Simulation summary

Ge3Si3N8 (C2, monoclinic), uniaxial [001] strain of -2%; PBEsol (remark: doubtful); harmonic average of the effective mass of holes over crystal directions 1.335 m0
GeBi2Sb2Te7 (P3m1, trigonal), +0.5% isotropic strain within the (0001) plane; rev-vdW-DF2 (remark: doubtful: the gap is so narrow that the bands may be inverted); harmonic average of the effective mass of holes over crystal directions 0.059 m0
Sr2ZrHfO6 (P4/mbm, tetragonal); PBEsol (remark: doubtful); harmonic average of the effective mass of holes over crystal directions 2.611 m0
hafnon (HfSiO4), uniaxial [100] strain of +3.6%; PBEsol; harmonic average of the effective mass of holes over crystal directions 2.250 m0
RbYTiO4 (I4mm); PBE (remark: doubtful); harmonic average of the effective mass of holes over crystal directions 3.760 m0
LiNbS3 (R-3), +0.75% uniaxial strain along [1-100]; PBEsol; harmonic average of the effective mass of holes over crystal directions 0.809 m0; strain energy Es 0.201 meV/atom; stress along the uniaxial loading direction (positive for tension) 0.534 GPa
GaVC2 (R3m, rhombohedral), lattice parameters set to AlVC2 values; AM05; harmonic average of the effective mass of holes over crystal directions 0.812 m0
Hf3ZrSe8 (C2/m, monoclinic), +2% isotropic strain within the (100) plane; r2SCAN+rVV10; harmonic average of the effective mass of holes over crystal directions 0.553 m0
HfGeSi2O8 (I-4m2); PW91; harmonic average of the effective mass of holes over crystal directions 2.036 m0
Y3Sc2BN6 (Cm, monoclinic); r²SCAN (remark: doubtful); harmonic average of the effective mass of holes over crystal directions 0.641 m0
La2Sc2N3F3 (Pm); r²SCAN; harmonic average of the effective mass of holes over crystal directions 1.389 m0
K3MoBr6 (Fm-3m, cubic); LAK; harmonic average of the effective mass of holes over crystal directions 2.355 m0; maximum atom-resolved spin moment 2.536 Bohr magnetons